Crystal; Symmetry; Method; Remark; Highest zone-center phonon [cm-1]
MnPdNiAl; P4mm; PBE; without LO-TO splitting; 302
VWN2; Imm2; PET-OMat-S (machine-learned potential); without LO-TO splitting; 655
ordered Sn0.5Ge0.5S0.5Te0.5; R3m; PBEsol; without LO-TO splitting; 194
Ga3PAsSb; P3m1; PBE; without LO-TO splitting; 319
WGeSi; I4mm; PBEsol; without LO-TO splitting; 372
LaNi2SiGe; I4mm; SevenNet-0 (machine-learned potential); without LO-TO splitting; 304
CoCu; R-3m; EAM (force field); without LO-TO splitting; 300
Ba2InBi; Amm2; PBE; without LO-TO splitting; 103